Simulation summary

Na$_{2}$SiH$_{6}$ [P4$_{2}$/mnm, no. 136]; HSE06 hybrid DFT; computed electronic band gap: 2.8 eV
Si15AsSe16S16 [P1]; HSE06 hybrid DFT; computed electronic band gap: 0.9 eV